DFT results

optB88-vdW//rev-vdW-DF2 gives CH₃CCH₂ on the Hf/N-terminated (100) surface of HfN (remark: the same calculation in rev-vdW-DF2 missed its lab check) a formation energy (against CH4(g) and H2(g)) of 2.27 eV.
GGA-PBEsol predicts that the band of the bend of OH bonded to Si (mixed with the Si-O stretch of OH bonded to Si; motion of the slab's own bonds; 2 modes per cell) at the reacting site before the step O-HfI3* + H → O-HfI2* + HI (earlier: HfI4 binds at O-H and loses I as HI) on SiO₂(101) (α-cristobalite, 4.9 single silanols/nm²) (1.6 nm² cell) (remark: such values missed their lab check in r2SCAN+rVV10; less sure, as it couples to atoms that were held) has a harmonic wavenumber (intensity-weighted mean) of 860 cm-1.
r²SCAN gives Ir on Ga's site in beta-Ga2O3 (C2/m) (on the Ga site with 6 O neighbours at a mean 2.00 Å, net spin 1 μB at charge +1 and 0 μB at charge 0) (remark: such values missed their lab check) a relaxation energy (charge +1, from the geometry of charge 0) of 0.72 eV, a Huang Rhys factor (charge +1, from the geometry of charge 0) of 12, an effective phonon energy (charge +1, along the +1/0 configuration coordinate) of 49 meV, a relaxation energy (charge 0, from the geometry of charge +1) of 0.73 eV, a Huang Rhys factor (charge 0, from the geometry of charge +1) of 13 and an effective phonon energy (charge 0, along the +1/0 configuration coordinate) of 48 meV.
r2SCAN + T-matrix predicts that a substitutional Y dopant (YC) in cubic diamond (C) (charge -1) (remark: not checked against measurements) has a lowest resonant phonon-scattering frequency (sharp or broad, from the scattering phase shifts) of 3.8 THz.
r2SCAN+rVV10 gives a C atom (in a molecule with no bond to the surface; bonded to 2 H, C and Ru; one of 2 alike) of intact adsorbed (2,4-dimethylpentadienyl)(ethylcyclopentadienyl)ruthenium on (0001)-oriented α-Al₂O₃ with its surface hydroxylated to 15.3 bridging OH per nm² (coverage 0.73 per nm²) a shortest bond length C-H of 1.08 Å, a longest bond length C-H of 1.09 Å, a bond length C-C of 1.43 Å, a bond length C-Ru of 2.19 Å and a height above the adsorbate-free surface's top heavy atom of 3.1 Å.
LAK on r2SCAN geometries gives tantalum-doped R3m InGaZnO₄ with a dopant concentration of 1.4×10²¹ cm⁻³ (11.1% of the zinc sites) (crystal with Ga and Zn in separate layers, periodic array of neutral dopants, at the undoped r2SCAN lattice, site symmetry m, no spin-orbit coupling) (remark: not checked against measurements; another form is close in energy, and other methods may prefer it) a mean energy of the second-lowest majority-spin Ta d level in the conduction band (above the valence band edge) of 4.60 eV, a bottom of the second-lowest majority-spin Ta d level in the conduction band (above the valence band edge) of 4.24 eV, a top of the second-lowest majority-spin Ta d level in the conduction band (above the valence band edge) of 4.95 eV, a filling of the second-lowest majority-spin Ta d level in the conduction band of 0.0 % and a share on Ta of the second-lowest majority-spin Ta d level in the conduction band of 54 %.
rev-vdW-DF2//r2SCAN+rVV10 gives the reaction O-H* + AlMe3 → O-AlMe2* + CH4 (first ligand exchange) on TiN(111), with a full layer of O in the places of the next N, and H on one O in three (0.93 nm² cell) (remark: r2SCAN+rVV10 missed its lab check on barriers) an activation barrier (from the adsorbed state) of 0.18 eV, a transition-state energy (relative to the separated reactants) of -1.28 eV and a reverse barrier (from the adsorbed products) of 0.78 eV.
r2SCAN on HSE06 geometries gives Mg-site Pd (PdMg) in B1 MgO (charge +1, spin 1/2, about D4h symmetry, nucleus: Pd with 6 O at 2.05 to 2.21 Å, part of the defect and with the most spin) a net spin on the atom (in its Voronoi cell) of 0.605 electrons.
harmonic transition-state theory on r2SCAN+rVV10//rev-vdW-DF2 predicts that the reaction MoH2Cp2* → MoH2(cyclo[CCHCHCHCH])(Cp)* + H* on Mo(110) precovered with 11.4 H per nm² (1.75 nm² cell) (remark: the same calculation in rev-vdW-DF2 missed its lab check on clean surfaces' barriers; an adsorbate's ring lies on the surface, and has nearly left its metal; an adsorbed state may be short-lived; the barrier may be far too high, as the path may not begin at the reactant's lowest pose; may be too fast, as any rise to the separated fragments isn't counted) has a log10 of the forward rate constant in s⁻¹ (200 °C) of 2.0, a log10 of the forward rate constant in s⁻¹ (300 °C) of 4.0 and a log10 of the forward rate constant in s⁻¹ (400 °C) of 5.4.
HSE predicts that N_O + H near the interface of amorphous HfO₂ on amorphous InGa₃Zn₂O₈ (2.3 Å into the amorphous InGa3Zn2O8 from interface 1) (remark: one site in one model) has a net spin moment (charge state +2) of 0.00 μB.
HSE predicts that a complex of a H interstitial and Hf-site Sn (Hᵢ–Sn_{Hf}) in m-HfO₂ (net spin 0 μB at charge +1 and 1 μB at charge 0) (remark: one charge is never the lowest (negative U); from an extrapolated curve; such barriers missed their lab check, and real ones can be far lower) has a classical capture barrier from the configuration-coordinate curves (electron capture at charge +1) of 0.01 eV.
r2SCAN on r2SCAN+rVV10 geometries predicts that 2H-WSe2 (P63/mmc) with Sb on 1% of the Se sites (3.2×10²⁰ cm⁻³) (bulk layered crystal, periodic array of neutral dopants, at the undoped r2SCAN+rVV10 lattice, no spin-orbit coupling) (remark: not checked against measurements; the sampled k-points may miss some valleys) has a Fermi level below the valence band edge (undoped host with as many holes in jellium) of 0.199 eV.
r²SCAN gives substitutional Te on the Si site at the 90° Shockley partial dislocation in Si (Fd3̄m, No. 227) (Burgers vector 1/6⟨112⟩, line along ⟨110⟩, glide plane (111), core structure: glide set, with the single-period reconstruction, one defect per 15.4 Å of line) (remark: this method missed its lab check; the clean core has a lower form, which was corrected for) a binding energy to the dislocation (positive if they attract, Fermi level 0.08 eV above the valence band) of 0.70 eV and a binding energy to the dislocation (positive if they attract, Fermi level 0.59 eV above the valence band) of 1.41 eV.
HSE06 (partly with r2SCAN force constants) + T-matrix and Boltzmann transport predicts that Si-site Rh (RhSi) in β-Si₃N₄ (P6₃/m, No. 176) (charge +1, no free-carrier scattering, 1e20 defects/cm³, averaged over directions) (remark: the same calculation in r2SCAN missed its lab check on dopants that give free carriers; the defect's scattering is probably a little low; may not be converged in the phonon mesh; this method makes the pure crystal's conductivity far too high) has an added thermal resistivity at 300 K of 11 m K/kW.
r2SCAN+rVV10 gives a freestanding (111)-oriented cubic fluorite CeO₂ (Fm-3m) film 5 cation layers thick (with 3 NH3 taken up on each face per 51 Å² cell) (remark: not checked against measurements) a change from the bulk in the spacing between cation layers 1 and 2 (counted from the surface, mean of both faces) of -0.4 % and a change from the bulk in the spacing between cation layers 2 and 3 (counted from the surface, mean of both faces) of 0.1 %.
r2SCAN on HSE06 geometries predicts that a complex of an O vacancy defect and Hf-site Ti (VO–TiHf) in zircon-type HfSiO₄ (charge +1, spin 1/2, about Cs symmetry, nucleus: O with 1 Si at 1.62 Å, 1 Ti at 2.07 Å and 1 Hf at 2.29 Å, 2.07 Å from the atom with the most spin, mean of 2 alike) (remark: in a test radical the isotropic part was over 25% off the all-electron value) has an isotropic ¹⁷O hyperfine coupling a of 5.58 MHz and an axial ¹⁷O hyperfine coupling b (A∥ = a + 2b) of -0.87 MHz.
r2SCAN+rVV10 predicts that a pair of Cl-on-S defects facing each other across a suspended 2H-WS₂ monolayer (remark: a lower bound, as the guest's own compounds aren't counted; not checked against measurements) has a formation energy when neutral (W-rich, with Cl from Cl2 gas) of 0.09 eV and a formation energy when neutral (S-rich, with Cl from Cl2 gas) of 2.64 eV.
LAK on r2SCAN geometries gives an O atom (neighbours Ga at 1.91 Å (which has 4 O), Zn at 1.92 Å (2 O), Zn at 2.12 Å (4 O), In at 2.27 Å (6 O); 3.37 Å from the defect) at an O vacancy holding one H (charge 0; as H on metal; the missing O was bonded to 1 In and 2 Zn; nearest metals Zn at 1.5 Å, Zn at 2.2 Å, In at 2.3 Å, Ga at 3.0 Å and Zn at 3.4 Å) in low-density amorphous structure of InGaZnO₄ at 5.53 grams per cubic centimetre (remark: not checked against measurements; a learned potential made the glass; it may ionize in a larger cell; this form is never the stable one in HSE06) an isotropic ¹⁷O hyperfine coupling of -55.7 MHz, a principal ¹⁷O hyperfine value (smallest in size) of -48.9 MHz, a principal ¹⁷O hyperfine value (middle in size) of -49.1 MHz and a principal ¹⁷O hyperfine value (largest in size) of -69.1 MHz.
ωB97M(2) with measured sublimation enthalpies gives nickel deposition via Ni(CO)₄(g) + 2 O₂(g) → Ni(s) + 4 CO₂(g) (remark: the same calculation in ωB97M-V missed its lab check) a reaction enthalpy at 298 K of -7.61 eV.
B3LYP-D4/C-PCM predicts that the first transition state in the aqueous cleavage of the Si-C bond of Si(CH3)(OH)2-CH3 (a cluster model of a low-k organosilicate) by F⁻ (3 further explicit waters, etchant at 1 mol/L, associative path; at this point: Si-F forms) has a Si-C distance (bond to the leaving group) of 1.867 Å, a magnitude of the imaginary frequency of 149 cm-1, a Si-F distance (forming bond) of 2.257 Å and an angle between the forming bond and the bond to the leaving group of 83 degrees.
LAK with a full core hole on r2SCAN geometries gives an O atom (of a hydroxyl; neighbours In at 2.21 Å (which has 5 O), In at 2.25 Å (6 O), In at 2.45 Å (6 O); H at 0.975 Å; 0.98 Å from the defect) at interstitial H (charge +1; as a hydroxyl; nearest metals In at 2.6 Å, In at 2.6 Å, In at 2.6 Å, In at 2.7 Å and Zn at 2.8 Å) in amorphous In-Zn oxide (In:Zn = 2:1) (1 eV broadening, energy scale calibrated to ZnO's measured peak) (remark: such values missed their lab check; a learned potential made the glass; includes a lasting rearrangement of the glass) an onset of the O K-edge absorption (where the cross-section reaches 0.25 Mb) of 533.11 eV, a centroid of the O K-edge absorption (over 528 to 548 eV) of 539.19 eV, a peak energy of the O K-edge absorption (1st of 3 peaks) of 535.6 eV, a peak energy of the O K-edge absorption (2nd of 3 peaks) of 538.3 eV and a peak energy of the O K-edge absorption (3rd of 3 peaks) of 546.2 eV.
PBE0-D3(BJ) on r2SCAN+rVV10 geometries predicts that the reaction La-O + HBr → La-Br + H-O of one molecule with one La-O bond in La₂Si₂O₇ (amorphous) (at one 2.46 Å bond picked as typical, with the attacked La bonded to 6 O, and the leaving O to 1 Si and 2 La at angles of 120° and 132° to the bond) (remark: a learned potential made the glass) has a calculated gap of the cell at Γ (before the molecule comes) of 6.68 eV.
ωB97X-D3(BJ) gives gaseous PtCl2(cod) (name: dichloro(1,5-cyclooctadiene)platinum) a zero-point energy of 5.143 eV.
PBEsol on r2SCAN geometries gives vacancy-assisted Ir migration in Ta₂N (P3̄1m, No. 162) (on Ta's site, paired with a vacancy of Ta) (remark: not checked against measurements) a solute-vacancy binding energy (positive if they attract) of 0.42 eV.
HSE06-D3(BJ)//r2SCAN+rVV10 gives the etch step *AlF2 + *N + HF(g) + H2O(g) → *AlF2-F + *N-H + H2O(g) (HF splitting its H-F bond over AlF2 and N, with H2O as the proton's relay) on AlN(0001) at 0.75 monolayer F coverage (per outermost Al atom) (1.00 nm² cell) (remark: not checked against measurements; a barrierless path may exist; a higher saddle may lie on the way; a lower path may exist; the polar slab has an unscreened field; the saddle covers only a later part of the step) an activation barrier (from the adsorbed state) of 2.55 eV and a transition-state energy (relative to the separated reactants) of -1.55 eV.
LC-ωPBE-D3(BJ)/SMD//B3LYP-D4 predicts that the aqueous cleavage of the Ge-Ge bond of Ge(SiH3)2(OH)-GeH3 (a cluster model of SiGe) by HF2⁻ (3 further explicit waters, etchant at 1 mol/L, direct path with no adduct) (remark: this method missed its lab check; the vibrations don't confirm a saddle) has a Gibbs energy of the first transition state relative to the separated reactants (Ge-F forms and Ge-Ge breaks, 25 °C) of 147.3 kJ/mol.
RPBE on rescaled r2SCAN geometries gives an isolated [110] nanowire with a diameter of 0.42 nm, made of TaN (Fm3̄m, No. 225) (4 atoms per repeat, as Ta2N2, in a competing nonmagnetic state) (remark: not checked against measurements; another spin state competes) a ballistic conductance per cross-sectional area (300 K, current along the wire) of 2.67 ×10¹⁵ S/m².
DD-PBE0 on HSE06 geometries predicts that La-site Co (CoLa) in hexagonal La₂O₃ (P3̄m1, No. 164) (charge -2, spin 1, about C1 symmetry, nucleus: Co with 3 O at 1.91 to 2.29 Å and 2 La at 3.08 to 3.10 Å, part of the defect and with the most spin) has a net spin on the atom (in its Voronoi cell) of 1.985 electrons.
r2SCAN+rVV10 predicts that the germanium (111) surface, fully hydrogen-terminated with one H per top Ge atom, after adsorbing 2.4 HCl per nm² (1.25 nm² cell) (remark: a rebuilt layer, which a real surface needn't reach; from a provisional projection) has a mean ICOHP of the intact back bonds to Ge before the modification (lifted surface Ge bonded to 2 H of the added atoms) of -5.28 eV and a mean ICOHP of the intact back bonds to Ge after the modification (lifted surface Ge bonded to 2 H of the added atoms) of -5.34 eV.
r2SCAN-D4//ωB97X-D3(BJ) gives the oxidative addition [Rh(Me-amd)(CO)₂] + GeH₄ → [RhH(Me-amd)(GeH₃)(CO)₂] in the gas phase (Me-amd: N,N'-dimethylacetamidinate) (remark: the same calculation in ωB97M-V missed its lab check on activation energies) an activation enthalpy at 298 K (from separated reactants, singlet path) of 33.4 kJ/mol.
r2SCAN+rVV10 on r2SCAN geometries gives an interstitial Sn atom in porous organosilicate glass (SiCOH) with two methyls per three Si atoms (charge 0, mean over cells' lowest sites) (remark: not checked against measurements; the glass is a bond-switching model) a solution energy (against bulk Sn) of 2.15 eV and a solution energy (against a free Sn atom) of -1.23 eV.
rev-vdW-DF2 predicts that the reaction SiH2I2* → SiH2I* + I* on Si-terminated PtSi(011) (axes b < a < c) precovered with 17.7 Pt per nm² (1.58 nm² cell) (remark: this method missed its lab check on clean surfaces' barriers; the saddle is mainly another motion than the bond's breaking; further bonds break past the saddle) has an energy of the transition state relative to the gas-phase reactant of -1.21 eV and an energy of the transition state less that on the clean surface, both relative to the gas of -0.73 eV.